| Formula | Symmetry | System | Method | Remark | Result |
|---|---|---|---|---|---|
| zinc-blende BN | - | - | DFT-PBE | - | direction-averaged hole mass mh (harmonic mean) 0.522 m_0 |
| Li₂TaNbO₆ | R3, No. 146 | - | AM05 | - | direction-averaged hole mass mh (harmonic mean) 2.005 m_0 |
| MoS₂ | - | 2D sheet, -1.5% uniaxial strain along a shortest lattice vector | DFT-r2SCAN | doubtful | direction-averaged hole mass mh (harmonic mean) 3.014 m_0 |
| Hf₂ZrTiO₈ | Pm, No. 6 | -2.4% biaxial strain in the (001) plane | DFT-PBEsol | - | direction-averaged hole mass mh (harmonic mean) 1.613 m_0; E(ε) − E(0) 11.27 meV atom⁻¹; average in-plane stress (tensile positive) -6.963 GPa |